* amorphous InGaZnO$_4$, O atom (of those within 4 Å) whose 1s level changes most at an O vacancy (charge +2): r2SCAN ΔSCF (remark: not checked against measurements; a learned potential made the glass; some sites include a lasting rearrangement of the glass) O 1s binding energy shift scatter (1σ, 64 sites) 0.38 eV